With r2SCAN, we obtain for GaCo4Zr (space group F-43m) an imaginary part of the dielectric constant due to interband transitions at 3 eV of 16 and an imaginary part of the dielectric constant due to interband transitions at 5 eV of 9.5.

With r2SCAN, we obtain for BaK4F6 (space group R-3c) a formation enthalpy of -3.13 eV/atom.

With r²SCAN+U, we obtain for LiMn2O4 (space group C2/m) a C44 of 49.3 GPa, a C55 of 64.1 GPa, a C66 of 68.8 GPa, a C15 of -13.4 GPa, a C25 of 11.7 GPa and a C35 of -1.9 GPa.

Calculations on SrOHCl (space group P6_3mc) with r2SCAN yield a number of 2p electrons per oxygen atom in filled states of 5.2, a DOS-weighted average of E − E_VBM over occupied O 2p states of -1.15 eV, a number of 1s electrons per hydrogen atom in filled states of 0.3, a DOS-weighted average of E − E_VBM over occupied H 1s states of -3.90 eV, a number of 3p electrons per chlorine atom in filled states of 5.8 and a DOS-weighted average of E − E_VBM over occupied Cl 3p states of -1.04 eV.